DFT results

In2GaAlN4 [Cm], +0.75% uniaxial strain along [100]
functional: GGA-PBE
longest distance from N to its first shell of neighbours: 2.199 Å
mean transverse strain: -0.200 %

ordered W0.875Mo0.125 [P-4m2], -1.6% uniaxial strain along [001]
functional: r²SCAN
density of states within about 0.2 eV of the Fermi level: 0.305 states/eV per atom

PdNi5 [P-6m2]
functional: revPBE
net moment: 0.61 μB/atom

fluorite-type MgF2, at 16 GPa
functional: GGA-PBEsol
theoretical smallest direct gap: 7.840 eV
experiment: MgF2 (P42/mnm) at ambient pressure: band gap 12.0 eV

TaNb2TiCo8 [P3m1]
functional: GGA-PBEsol
net moment: 0.25 μB/atom

ordered Ga0.2Al0.8P [R3m]
functional: PET-OMat-S (machine-learned potential)
remark: without LO-TO splitting
top optical phonon: 466 cm-1

Al4Ta3C6 [R-3m]
functional: PBE+rVV10L
density of states within about 0.4 eV of the Fermi level: 0.212 states/eV per atom

α′-Ag3In, +1% uniaxial strain along [001]
functional: GGA-PBE
mean Fermi velocity: 11.78 10⁵ m/s

YPd3N2I2 [Cc]
functional: vdW-DF-C09
density of states within about 0.4 eV of the Fermi level: 0.411 states/eV per atom

RuNiSi4 [P4/mmm]
functional: r²SCAN
density of states within about 0.2 eV of the Fermi level: 0.345 states/eV per atom

In2GaAlAs4 [R3m], -2.25% uniaxial strain along [0001]
functional: DFT-LDA
mean transverse strain: 0.561 %

LuNi2B2C [I4/mmm]
functional: GGA-PBE
resistivity times mean free path, ρλ (along c): 9.798 10⁻¹⁶ Ω m²

AuCo3Sn4 [C2/m]
functional: PET-OMat-S (machine-learned potential)
bulk modulus: 107 GPa

BaAlSiH [P3m1], -1% biaxial strain in the (0001) plane
functional: GGA-PBE
remark: doubtful
static permittivity: 19.5

ordered Sn0.5Si0.5O2 [Cmmm]
functional: GGA-PBE
lattice constant a: 6.326 Å
lattice constant b: 6.503 Å
lattice constant c: 2.976 Å
density: 5.719 g/cm³
mean distance to the nearest neighbour: 1.853 Å
shortest distance from Sn to its first shell of neighbours: 2.034 Å

WMoS2Se2, sheet, +0.8% biaxial strain in its plane
functional: GGA-PBEsol
electron affinity: 3.90 eV